First-principles data

Mn diffusion along the Σ7 (111) twist grain boundary in fcc Cu; r²SCAN (remark: this method missed its lab check); vacancy-mediated migration barrier of substitutional Mn on Cu sites along [3-2-1], as an Mn–vacancy pair 1.32 eV; vacancy-mediated migration barrier of substitutional Mn on Cu sites along [14-5], as an Mn–vacancy pair 1.32 eV
Mn diffusion along the coincidence interface of Cu(111) with Al-terminated α-Al2O3(0001), matched at 13:4 surface cells, rotated by 13.9°, Al2O3 strained by -4.2% and -4.2%; RPBE (remark: the same calculation in r2SCAN missed its lab check; an idealized interface; the cell's two interfaces act on each other across the thin layer); vacancy-mediated migration barrier of substitutional Mn on Cu sites along [-101], as an Mn–vacancy pair 1.54 eV; vacancy-mediated migration barrier of substitutional Mn on Cu sites along [1-21], as an Mn–vacancy pair 1.54 eV; Mn interstitial(cy) migration barrier along [-101] 1.04 eV; Mn interstitial(cy) migration barrier along [1-21] 1.04 eV
Mn diffusion along the coincidence interface of Cu(001) with TiN(001), matched at 13:9 surface cells, rotated by 33.7°, TiN strained by 1.5% and 1.5%; GGA-PBEsol (remark: the same calculation in r2SCAN missed its lab check; an idealized interface; may depend on the cell's width); vacancy-mediated migration barrier of substitutional Mn on Cu sites along [110], as an Mn–vacancy pair 1.47 eV; vacancy-mediated migration barrier of substitutional Mn on Cu sites along [-110], as an Mn–vacancy pair 1.47 eV; Mn interstitial(cy) migration barrier along [110] 1.36 eV; Mn interstitial(cy) migration barrier along [-110] 1.36 eV